- Cd2ZnSeTe2 [Imm2], (010) surface, 10.9 Å film: LDA calculated smallest direct gap 1.012 eV
- ReSTe [P63mc], sheet, 4 layers: PBE calculated band gap 0.00 eV
- HfSSe, neutral missing selenium atom (site 1 of 3) in a sheet, 27-atom supercell, referenced to the pure elements: PET-OMat-S (machine-learned potential) formation energy 2.89 eV
- rhombohedral antimony [R-3m, rhombohedral], (10-11)-oriented surface, 10.8 Å thick film: optB86b-vdW (remark: doubtful) density of states within about 0.2 eV of the Fermi level 0.159 states/eV per atom
- HfZr2CN2 [Immm, orthorhombic], (001)-oriented surface, 9.8 Å thick film: r2SCAN (remark: doubtful: it includes the strain energy of another functional's geometry) surface energy 2.48 J/m²
- ordered MgS0.5Se0.5 [P3m1, trigonal], (11-20)-oriented surface, 12.5 Å thick film: r2SCAN+D3(BJ) ionization potential 6.65 eV
- RbRu2Ge2 [Fddd, orthorhombic], (010)-oriented surface, 10.6 Å thick film: PBE surface energy 1.14 J/m²
- ordered Ge0.25Si0.75O2 [Immm, orthorhombic], neutral germanium-on-silicon antisite (site 2 of 2), supercell of 48 atoms: r2SCAN calculated widest gap near the Fermi level 4.820 eV, calculated gap between filled and empty levels 4.820 eV
- TiCo [Pm-3m, cubic], (110)-oriented surface, 4.1 Å thick film: PBEsol (remark: doubtful) density of states within about 0.2 eV of the Fermi level 0.953 states/eV per atom, largest spin moment on one atom 0.000 μB
- Ti3VO8 [C222]: r2SCAN (remark: doubtful: it includes the strain energy of another functional's geometry) formation energy -3.13 eV per atom
- ordered CaTe0.75Se0.25 [Pm-3m, cubic]: PBEsol+D3(BJ) longitudinal speed of sound in a polycrystal 4.468 km/s, transverse speed of sound in a polycrystal 2.612 km/s, elastic Debye temperature 281.9 K
- Nb2CP [P63/mmc], Mo substituting for Nb, 1 in 16: PET-OMAD-S (machine-learned potential) substitution energy 1.14 eV
- RuFe, (110) film, t ≈ 8 Å, outermost Ru atoms replaced with Os: PBE mean distance to the nearest neighbour 2.556 Å, height between the outermost atoms 6.769 Å, distance from a replaced site to the nearest atom of the rest of the film 2.520 Å
- Pt2Si3 [P63/mmc], (0001) surface, 12.1 Å film: LDA work function 4.55 eV
- ordered Zr0.25Ti0.75N [C2/m, monoclinic], (010)-oriented surface, 6.1 Å thick film: PBE (remark: doubtful: it includes the strain energy of another functional's geometry) surface energy 2.66 J/m²
- NaAg2 [Fd-3m, cubic], indium incorporated on the sodium sublattice, 1 out of 8: PET-OMAD-S (machine-learned potential) substitution energy 0.25 eV